r²SCAN+rVV10 predicts that Ba3CaS4 in Cmmm has a root mean square displacement (RMSD) of S along the crystallographic a axis at 298 K of 0.104 angstrom, a root-mean-square displacement of sulfur atoms along b at 298 K of 0.106 angstrom and an rms displacement of S along c at 298 K of 0.105 angstrom.
DFT-r2SCAN predicts that BaO3Sn2 in Cmcm (calculated at 300 K) has a lattice thermal conductivity κ_L in the a direction of 1.4 W/(m·K), a κ_L along b of 0.91 W/(m·K) and a LTC along the c-axis of 1.9 W/(m·K).
r²SCAN+rVV10 gives Cr2Te4Ti in C2/m a single-axis rms displacement u_rms (Cr, 298 K) of 0.089 angstrom, a single-axis rms displacement u_rms (Ti, 298 K) of 0.089 angstrom and a single-axis rms displacement u_rms (Te, 298 K) of 0.088 angstrom.
r²SCAN+U and HSE06 predicts that TiV2O6 in Cm (remark: signs depend on the cell's orientation) has a piezoelectric modulus d11 of 3.6 pC/N, a piezoelectric modulus d12 of -7.2 pC/N, a piezoelectric modulus d13 of 4.1 pC/N, a piezoelectric modulus d15 of -9.8 pC/N, a piezoelectric modulus d24 of 2.6 pC/N and a piezoelectric modulus d26 of -4.5 pC/N.
r²SCAN+rVV10 predicts that Rb2TiBr6 (rubidium hexabromotitanate(IV)) in Fm-3m has a constant-volume specific heat capacity at 298 K of 0.312 kJ/(kg K).
HSE06+SOC predicts that holes in SrTeSe2 in Pm has a peak τ-scaled power factor σS²/τ at room temperature of 5.1 ×10¹⁰ W/(m K² s), a peak τ-scaled power factor σS²/τ at 600 K of 14 ×10¹⁰ W/(m K² s) and a peak τ-scaled power factor σS²/τ at 900 K of 22 ×10¹⁰ W/(m K² s).
DFT-r2SCAN predicts that F10KYb3 in Fm-3m (calculated at 600 K) has a third-order anharmonic force in classically sampled thermal configurations as a percent of the harmonic force of 26, a percentage share of four-phonon interactions in the scattering of heat-conducting phonons of 17 and a coherences' conductivity κ_C as a percentage of total lattice thermal conductivity of 32.
r²SCAN+rVV10 and r²SCAN gives tetragonal thallium indium telluride a ν of the strongest IR band of 143 1/cm, an intensity of the strongest infrared line of 263 km/mol, a summed IR intensity ΣI_IR of 661 km/mol and a maximum polar LO phonon wavenumber of 172 1/cm.